[rev-vdW-DF2] Au3 adsorbed on single-layer 1T-PtSe₂, unreacted with the surface (remark: the same calculation in r2SCAN+rVV10 missed its lab check): total energy difference, heaped or upright configuration minus flat-lying configuration = -0.53 eV
[GGA-PBEsol] a 6-atom Bi cluster on bare ZrN(100), unreacted with the surface (remark: the same calculation in r2SCAN+rVV10 missed its lab check; the program warned about an electronic state; the flat form isn't level): total energy difference, heaped or upright configuration minus flat-lying configuration = 0.16 eV